Computed values

## amorphous Ga-Zn mixed oxide with a molar Ga-to-Zn ratio of 2:1, Zn atom (bonded to 4 O; 3.55 Å from the defect) at interstitial H (charge -1; as H on metal; nearest metals Zn at 1.6 Å, Ga at 1.9 Å, Ga at 2.9 Å, Ga at 2.9 Å and Ga at 3.0 Å)
LAK on r2SCAN geometries results
remark: such values missed their lab check; a learned potential made the glass; usually not the lowest form at this charge
nuclear quadrupole coupling constant C_Q of ⁶⁷Zn: -11.4 MHz

## Al(CH3CH(CH3)O)(CH3)F(g) + HF(g) → Al(CH3CH(CH3)O)F2(g) + CH4(g)
ωB97X-D3(BJ) results
reaction entropy ΔSr (298 K, 1 bar): -9.2 J/(mol K)
ZPE correction to ΔH_rxn: 6.2 kJ mol⁻¹